First-principles data

B2 NiAl [Pm-3m], +2% uniaxial strain along [110]
functional: PET-MAD-S 1.6 (machine-learned potential)
E_strain: 2.626 meV per atom
uniaxial stress (tension positive): 3.634 GPa